First-principles data

| compound | symmetry | method | shear modulus [GPa] | Young's modulus E [GPa] |
|---|---|---|---|---|
| AlNOZn | Pmc21, #26 | r²SCAN | 79 | 206 |
| AsRb2S3 | P21/c, #14 | r²SCAN | 4 | 10 |
| HfP2Sr | R-3m, #166 | r²SCAN | 57 | 140 |
| GeIn4S4 | Pa-3, #205 | r²SCAN | 19 | 49 |
| AlS | R3m, #160 | r2SCAN+rVV10 | 22 | 54 |
| ordered Mg0.5Hg0.5Te | P-4m2, #115 | r2SCAN+rVV10 | 13 | 35 |
| BaCoF4 | Cmc21, #36 | r²SCAN | 26 | 67 |
| (C4H6O4)(CH4ON2) | P-1, #2 | r2SCAN+rVV10 | 7 | 19 |
| C2Tb2Te | C2/c, #15 | r²SCAN | 39 | 100 |
| BaOSeZn | P63mc, #186 | r2SCAN+rVV10 | 26 | 69 |
| Co2Ge | Pnma | r²SCAN | 86 | 225 |
| CuMnO6Te | Pc, #7 | r²SCAN | 66 | 179 |
| Al2O7Si2 | C2/c, #15 | r2SCAN+rVV10 | 88 | 221 |
| As2Cu5O10 | P-1, #2 | r²SCAN | 43 | 113 |
| BBaCuGdO5 | P4bm, #100 | r²SCAN | 63.9 | 163 |
| As2CaMn2 | P-3m1, #164 | r²SCAN | 40 | 97 |
| gamma-GeSe4Sr2 | - | r²SCAN | 16 | 41 |
| Ti2SnO6 | P-31m | r²SCAN | 119 | 303 |
| MnO12P4 | Pbcn, #60 | r2SCAN+U | 19 | 46 |
| Th3B2C3 | P2/m | r²SCAN | 82 | 201 |
| Cl4Gd2S | C2/c, #15 | r2SCAN+rVV10 | 25 | 66 |
| Tl-1212 Cu2O7Sr2TlY | - | r²SCAN | 67 | 172 |
| Ag2MgSe4Sn | P-42m, #111 | r²SCAN | 13 | 37 |
| NbTa2Te6 | C2/m, #12 | r2SCAN+rVV10 | 26 | 65 |
| BaFPZn | P4/nmm, #129 | r²SCAN | 34 | 86 |
| LiRbTe | P4/nmm, #129 | r2SCAN+rVV10 | 11 | 29 |
| L10 TiGa | P4/mmm | r²SCAN | 81 | 201 |
| Y12Co5Bi | Immm | r²SCAN | 31 | 79 |
| Zr2MoCd | Fm-3m | r²SCAN | 30 | 83 |
| AuO6Sc3 | P-1, #2 | r²SCAN | 80 | 210 |
| InPSZn | R3m, #160 | r²SCAN | 32 | 84 |
| Fe6Ga6Hf | Immm, #71 | r²SCAN | 77 | 195 |